Simulation summary

According to PBEsol, Zr2WSi2 in P4/mbm has a volume of 16.7 Å³/atom.
At the r2SCAN level, sulfur incorporated on the oxygen sublattice (S(O)) (site 1 of 3) in distrontium stannate in P4_2/ncm (1 in 16) shows a substitution energy of 3.95 eV.
According to WC, tristrontium dibismuthide (11-20) in P-3m1 (14.1 Å film) has an ionization energy of 3.28 eV.
At the TASK level, lead incorporated on the thallium sublattice (Pb(Tl)) in Cs2TlVSe4 in I-42m (1 in 4) shows a net spin moment of the cell of 1 μB and a largest spin moment on one atom of 0.954 μB.
At the r2SCAN level, gold incorporated on the ruthenium sublattice (Au(Ru)) in L12 NbRu3 (1 in 24) shows a substitution energy of -0.10 eV.
According to PBEsol, ZrMnZnCu3 in R3m has a theoretical band gap of 0.00 eV.
At the SevenNet-0 (machine-learned potential) level, Ru3CuAl2 in P-3m1 shows an elastic constant C44 of 46.29 GPa, a Poisson's ratio (Hill average) of 0.373, a longitudinal speed of sound in a polycrystal of 5.478 km/s, a transverse speed of sound in a polycrystal of 2.462 km/s and an elastic Debye temperature of 346.0 K.
According to HSE06, InGa4AlN6 in R3 has a lattice constant a of 5.593 Å and a lattice constant c of 15.68 Å.
According to PBEsol, wurtzite aluminium arsenide (11-20) in P6_3mc (6.0 Å film) has a theoretical band gap of 0.92 eV. Experimentally, bulk AlAs (zincblende, F-43m) has a band gap of 2.15 eV (298 K).
According to rVV10, a neutral tungsten-site vacancy (V(W)) (site 3 of 3) in ordered WSe1.5Te0.5 in P-6m2 (36-atom cell) has a theoretical gap between filled and empty levels of 0.000 eV.
According to PBEsol, a neutral indium-site vacancy (V(In)) (site 2 of 4) in In4Al3P6As in R3m (42-atom cell) (remark: doubtful) has a theoretical widest gap near the Fermi level of 0.698 eV.
According to HSE12s, the (110) surface of Pt3Ag7 in Pmm2 (6.9 Å film) has a density of states within about 0.2 eV of the Fermi level of 0.384 states/eV per atom.
According to HSE06, Sc4Ni5Zn (110) in P4/mmm (4.4 Å film) has a work function of 3.46 eV.
At the PBEsol level, Fe3Ni2 in Pmna shows a theoretical band gap of 0.00 eV.
At the HSE06 level, La3Pt2NiZnSn2 (010) in Amm2 (12.9 Å film) (remark: doubtful: it includes the strain energy of another functional's geometry) shows a surface energy of 1.04 J/m2.
At the PET-OMAD-S (machine-learned potential) level, Ba2TlPCl2 (11-20) in P-6m2 (4.4 Å film) shows a surface energy of 0.31 J/m2.